DFT results

crystal  case  method  remark  charge-state transition level (+/0) under the CBM [eV]  charge-state transition level (0/−) under the CBM [eV]  charge-state transition level (+/0) referenced to the VBM [eV]  charge-state transition level (0/−) referenced to the VBM [eV]
N on O's site in amorphous InGaZnO4 of low density (5.24 g/cm³)  at an O site originally bonded to Ga at 1.87 Å, In at 2.11 Å, In at 2.15 Å  HSE  a learned potential made the glass; not checked against measurements, and a related check on crystals missed; a single hole may be bound too weakly; one site in one model  0.97  1.37  1.57  1.18